VTi3Ge4Si4 [C2, #5]
functional: r2SCAN
electronic density of states near the Fermi level (within about 0.4 eV): 0.324 states/eV per atom

Ba2Pt6SnGe [C2/m]
functional: BLYP
electronic density of states near the Fermi level (within about 0.4 eV): 0.336 states/eV per atom

ZnHf4N2S [P-6m2, #187], neutral nitrogen vacancy, 32-atom simulation cell
functional: r2SCAN+D3(BJ)-ATM
electronic density of states near the Fermi level (within about 0.4 eV): 0.393 states/eV per atom

Al7Ag2La2Sr [C2/m, #12], cadmium-for-silver substitution, sublattice concentration 1/6
functional: SG4
electronic density of states near the Fermi level (within about 0.4 eV): 0.426 states/eV per atom

Mo5Hf5Ge6 [P321, #150], neutral antisite molybdenum on the hafnium sublattice (8-fold site), 32-atom simulation cell
functional: r2SCAN+SOC
electronic density of states near the Fermi level (within about 0.4 eV): 0.629 states/eV per atom

WNb2Si6 [C222, #21], aluminum-for-silicon substitution (next to 2 Nb, 9 Si and 3 W), dopant: Al, 16.7%
functional: HSE12s
electronic density of states near the Fermi level (within about 0.4 eV): 0.261 states/eV per atom

In2Ir3Zr2 [R-3m, #166], platinum-for-iridium substitution (11-fold site), dopant: Pt, 16.7%
functional: r2SCAN+SOC
electronic density of states near the Fermi level (within about 0.4 eV): 0.341 states/eV per atom

Co2MnGe [Fm-3m, #225], tungsten-for-manganese substitution, sublattice concentration 1/8
functional: PBEsol
electronic density of states near the Fermi level (within about 0.4 eV): 0.499 states/eV per atom
spin polarization near the Fermi level: 22.37 %
cell spin magnetic moment: 39 μ_B
largest local magnetic moment (spin contribution): 3.111 μ_B

ScIrGa [Pnma]
functional: HSE06
electronic density of states near the Fermi level (within about 0.4 eV): 0.422 states/eV per atom

BiPd4Se [C2/m, #12]
functional: LDA
electronic density of states near the Fermi level (within about 0.4 eV): 0.512 states/eV per atom

In4Ag3Ba [P4/mmm, #123], neutral indium vacancy, 32-atom simulation cell
functional: LDA
electronic density of states near the Fermi level (within about 0.4 eV): 0.452 states/eV per atom

Pd4La3 [P21/m, #11], neutral lanthanum vacancy (7-fold site), 28-atom simulation cell
functional: r2SCAN
electronic density of states near the Fermi level (within about 0.4 eV): 0.571 states/eV per atom

Pd14TiMg [P4/mmm, #123], neutral antisite magnesium on the palladium sublattice (site 2 of 5), 32-atom simulation cell
functional: LAK
remark: doubtful: the average over energy may be far from the value at the Fermi level itself, and can even change the other way
electronic density of states near the Fermi level (within about 0.4 eV): 0.875 states/eV per atom

TlRuOCl4, tellurium-for-chlorine substitution in a sheet, sublattice concentration 1/16
functional: HISS
electronic density of states near the Fermi level (within about 0.4 eV): 0.206 states/eV per atom

Ru3LaBa4O12 [R-3m, #166], molybdenum-for-ruthenium substitution (site 1 of 2), sublattice concentration 1/6
functional: SOGGA11
remark: not the ground state
electronic density of states near the Fermi level (within about 0.4 eV): 0.421 states/eV per atom
spin polarization near the Fermi level: -41.02 %
cell spin magnetic moment: 7.445 μ_B
largest local magnetic moment (spin contribution): 1.170 μ_B

Ti4InSiC2 [P-6m2], Ge substituting for C, 1 in 8
functional: HSE06
electronic density of states near the Fermi level (within about 0.4 eV): 0.328 states/eV per atom

WTa2S6 [C2/m, #12]
functional: SG4
electronic density of states near the Fermi level (within about 0.4 eV): 0.322 states/eV per atom

CaLaPt2Ni6B2 [P6/mmm], neutral Ni-on-B antisite, 36-atom cell
functional: HSE06
remark: doubtful: the average over energy may be far from the value at the Fermi level itself, and can even change the other way
electronic density of states near the Fermi level (within about 0.4 eV): 0.341 states/eV per atom

In2TeSe [R-3m, #166]
functional: rVV10
electronic density of states near the Fermi level (within about 0.4 eV): 0.486 states/eV per atom

WC-type ruthenium monoboride
functional: HSE06
electronic density of states near the Fermi level (within about 0.4 eV): 0.214 states/eV per atom

D019 Co3W [P63/mmc, #194]
functional: BEEF-vdW
electronic density of states near the Fermi level (within about 0.4 eV): 0.833 states/eV per atom
spin polarization near the Fermi level: -7.67 %
largest local magnetic moment (spin contribution): 0.389 μ_B

Sc4Si3 [I-43d, #220], arsenic-for-silicon substitution, sublattice concentration 1/12
functional: TM
electronic density of states near the Fermi level (within about 0.4 eV): 0.577 states/eV per atom

Nb3Ti3Si4 [Amm2, #38]
functional: r2SCAN+D3(BJ)-ATM
electronic density of states near the Fermi level (within about 0.4 eV): 0.367 states/eV per atom

Ru2Rh [P-3m1], neutral Ru vacancy (next to 12 Ru), 54-atom cell
functional: PBEsol
electronic density of states near the Fermi level (within about 0.4 eV): 1.025 states/eV per atom

Sn3Si5Ge8 [R3m, #160], antimony-for-germanium substitution (site 5 of 8), sublattice concentration 1/24
functional: PBEsol
remark: doubtful: it relaxed to a cell whose proportions differ from the given one's by over 8%
electronic density of states near the Fermi level (within about 0.4 eV): 0.159 states/eV per atom

CuSrGe3 [Fmm2, #42]
functional: r2SCAN
electronic density of states near the Fermi level (within about 0.4 eV): 0.220 states/eV per atom

Au3SrGe [C2/m, #12], neutral antisite gold on the germanium sublattice, 30-atom simulation cell
functional: vdW-DF3-opt2
electronic density of states near the Fermi level (within about 0.4 eV): 0.349 states/eV per atom

MoPd2 [I4/mmm], neutral Pd vacancy, 27-atom cell
functional: HSE06
electronic density of states near the Fermi level (within about 0.4 eV): 0.591 states/eV per atom

In3Au4Sb [I4/mmm, #139], neutral antisite gold on the antimony sublattice, 32-atom simulation cell
functional: r2SCAN
remark: doubtful
electronic density of states near the Fermi level (within about 0.4 eV): 0.357 states/eV per atom

Ir2Ba [P4332, #212]
functional: rev-vdW-DF2
electronic density of states near the Fermi level (within about 0.4 eV): 0.608 states/eV per atom

Ga2Zn4Ba3 [C2/m, #12], neutral gallium vacancy, 27-atom simulation cell
functional: r2SCAN+SOC
electronic density of states near the Fermi level (within about 0.4 eV): 0.787 states/eV per atom

AgBrCl, neutral bromine vacancy in a sheet, 36-atom simulation cell
functional: PBEsol
electronic density of states near the Fermi level (within about 0.4 eV): 0.742 states/eV per atom